DFT results

HSE06 ΔSCF on r²SCAN geometries gives the amorphous phase of In-Ga-Zn-O with 1:4:1 cation stoichiometry (no defects, quench #7) (remark: such values missed their lab check; a learned potential made the glass) a Δ[E_B(O 1s) − E_B(In 3d)] (mean binding energies, relative to crystalline In2O3) of 0.27 eV, a Δ[E_B(O 1s) − E_B(Ga 2p)] (mean binding energies, relative to crystalline β-Ga2O3) of -0.19 eV and a Δ[E_B(O 1s) − E_B(Zn 2p)] (mean binding energies, relative to crystalline ZnO) of 0.01 eV.
LAK ΔSCF on r²SCAN geometries predicts that the amorphous phase of In-Ga-Zn-O with 3:2:1 cation stoichiometry (no defects, quench #7) (remark: such values missed their lab check; a learned potential made the glass) has a Δ[E_B(O 1s) − E_B(In 3d)] (mean binding energies, relative to crystalline In2O3) of 0.00 eV, a Δ[E_B(O 1s) − E_B(Ga 2p)] (mean binding energies, relative to crystalline β-Ga2O3) of -0.32 eV and a Δ[E_B(O 1s) − E_B(Zn 2p)] (mean binding energies, relative to crystalline ZnO) of -0.22 eV.